Calculated properties

Q: What does r2SCAN give for SrSc2O2 (C2/m)?
A: The ρ is 3.26 g/cm^3, the formation energy ΔEcp relative to the most competing phases is 155 meV per atom, the atomization energy per atom is 5.52 eV atom⁻¹ and the density of states at the Fermi energy is 0.27 per eV per atom.

Task: estimate the r2SCAN result for ThMn3Al2 (P6/mmm).
Answer: magnetic moment per atom 0.00 Bohr magnetons per atom

Task: estimate the r2SCAN result for TiIn2Ge (Pmmn).
Answer: formation energy per atom -0.28 eV atom⁻¹

Q: What does r2SCAN+rVV10 give for BiMoSbSe5 (P-1)?
A: The formation energy per atom is -0.47 eV atom⁻¹.

Task: estimate the a photovoltaic cell's simulation (drift-diffusion, with HSE06's gap and AMSET on r2SCAN's bands) result for Al2GeTe (I-42d).
Answer: ηPV (520 nm laser illumination) 32.4 %, FF under 520 nm laser irradiation 81 %, Isc per watt of incident laser power at 520 nm 410 mA/W and open-circuit photovoltage under laser excitation at 520 nm 0.98 V

Q: What does r2SCAN+rVV10 give for Pr5As2O10Cl (C2/m)?
A: The bulk elastic modulus is 100 GPa.

Q: What does r2SCAN give for CrNiAg2 (I4/mmm)?
A: The magnetic moment per atom is 0.00 Bohr magnetons per atom.

Task: estimate the r2SCAN+rVV10 result for Cu4WSe5 (I4/mmm).
Answer: magnetic moment per atom 0.00 Bohr magnetons per atom